the Σ7(321)[-111] symmetric tilt GB of CsCl-type NiAl with Ru replacing Ni (with 1.09 solute atoms per square nanometre) was studied in r2SCAN (remark: not checked against measurements), where its segregation energy from the same sort of site in bulk NiAl (negative if bound) (most stable site) equals -0.16 eV.